[DFT (PBEsol)] cubic Rb2SbCl6 [Fm-3m, No. 225], (111) facet, 11.7 Å film: avg. NN distance rNN = 2.721 Å, film thickness t from the outermost nuclear positions = 8.706 Å, minimum nearest-neighbour distance = 2.503 Å
[PBE+D3(BJ)] triclinic BiSbSeTe2 [P-1, No. 2], neutral selenium vacancy, 30-atom cell: average displacement of first-nearest-neighbor atoms away from the defect site = -0.111 Å, largest displacement magnitude among host-lattice atoms = 0.258 Å
[rev-vdW-DF2] Ge2TeSe [Pmc21]: enthalpy of formation = -0.1 eV per atom
[r2SCAN0] monoclinic Ga2AlAsSb2 [P21, No. 4] (remark: doubtful): calculated max. energy gap near EF = 1.531 eV, calculated energy separation between the highest filled and lowest empty states = 1.531 eV
[DFT (PBE)] B19 MoPt, (001) facet, 9.8 Å film: D(E) averaged from about 0.2 eV below to about 0.2 eV above EF = 0.938 states/eV per atom
[DFT (r2SCAN)] trigonal Ni2In3 [P-3m1, No. 164], (0001) facet, 15.8 Å film: D(E) averaged from about 0.2 eV below to about 0.2 eV above EF = 0.315 states/eV per atom
[hybrid DFT (HSE06)] tetragonal germanium dioxide, (100) facet, 4.4 Å film: calculated E_gap = 4.2 eV [observed: bulk GeO2 (rutile, P42/mnm): band gap 4.68 eV]
[DFT (LDA)] orthorhombic VIrO4 [Cmmm, No. 65]: D(E) averaged from about 0.2 eV below to about 0.2 eV above EF = 0.506 states/eV per atom